We ran ωB97M-V/SMD//B3LYP-D4 on the aqueous cleavage of the Ga-Sb bond of Ga(OH)2(H2O)-SbH2 (a cluster model of GaSb) by HF (3 further explicit waters, etchant at 1 mol/L, a path on which the metal first binds the new group) (remark: this method missed its lab check; includes the metal's uptake of water; the metal may hold too few waters) and found that its electronic energy of the second intermediate relative to the separated reactants (with the bond broken and a new group other than water on the metal) is -15.0 kJ/mol and its electronic energy of the third transition state relative to the separated reactants (H transfer) is 14.3 kJ/mol.